1. gas-phase dissociative electron attachment e⁻ + SbCl2(SMe) → SbCl(SMe) + Cl⁻: CCSD(T)//ωB97X-D3(BJ) (remark: not checked against measurements) thermochemical onset at 0 K -0.14 eV
2. the gas-phase dissociative ionization e⁻ + SiH(NCO) → Si(NCO)⁺ + H + 2 e⁻: ωB97M-V//ωB97X-D3(BJ) (remark: not checked against measurements) thermochemical onset at 0 K 9.86 eV
3. the gas-phase dissociative electron attachment e⁻ + Mo(CO) → Mo⁻ + CO: PBE0-D3(BJ)//ωB97X-D3(BJ) (remark: not checked against measurements) thermochemical onset at 0 K 0.22 eV
4. gas-phase dissociative electron attachment e⁻ + SiMe2(SiH3) → SiMe2⁻ + SiH3: PBE0-D3(BJ)//ωB97X-D3(BJ) (remark: not checked against measurements) thermochemical onset at 0 K 1.91 eV
5. gas-phase ion-pair formation e⁻ + SiCl2(NCMe) → SiCl(NCMe)⁺ + Cl⁻ + e⁻, NCMe: acetonitrile: CCSD(T)//ωB97X-D3(BJ) (remark: not checked against measurements) thermochemical onset at 0 K 6.63 eV
6. the gas-phase dissociative electron attachment e⁻ + BH2(OH) → BH(OH) + H⁻: CCSD(T)//ωB97X-D3(BJ) (remark: not checked against measurements) thermochemical onset at 0 K 3.70 eV
7. gas-phase dissociative electron attachment e⁻ + W(NtBu)2(NMe2) → W(NtBu)(NMe2) + NtBu⁻: PBE0-D3(BJ)//ωB97X-D3(BJ) (remark: not checked against measurements; a ground state's spin is unsure) thermochemical onset at 0 K 5.45 eV
8. gas-phase dissociative ionization e⁻ + CH2=CMeCOOMe → CH3C(CH2)CO + OCH3⁺ (rearranged) + 2 e⁻, parent molecule: methyl methacrylate: CCSD(T)//ωB97X-D3(BJ) thermochemical onset at 0 K 11.37 eV
9. the gas-phase dissociative electron attachment e⁻ + COI2 → CI2⁻ + O: ωB97M-V//ωB97X-D3(BJ) (remark: not checked against measurements) thermochemical onset at 0 K 5.21 eV
10. gas-phase dissociative electron attachment e⁻ + Hdmae → CH2NMe2⁻ + CH2OH, parent molecule: 2-dimethylaminoethanol: B2GP-PLYP-D3(BJ)//ωB97X-D3(BJ) (remark: not checked against measurements) thermochemical onset at 0 K 3.63 eV
11. gas-phase dissociative ionization e⁻ + CrMe → Cr⁺ + CH3 + 2 e⁻: CCSD(T)//ωB97X-D3(BJ) (remark: not checked against measurements) thermochemical onset at 0 K 8.76 eV
12. gas-phase dissociative electron attachment e⁻ + Sb(SiMe3)2 → Sb(SiMe3)⁻ + SiMe3: r2SCAN-D4//ωB97X-D3(BJ) (remark: not checked against measurements) thermochemical onset at 0 K 0.92 eV